DFT results

Ca2RhAgN (space group #123), neutral rhodium vacancy (V_Rh), relative to the pure elements, supercell of 30 atoms by HSE (remark: doubtful: it includes the strain energy of another functional's geometry) -> formation energy 2.66 eV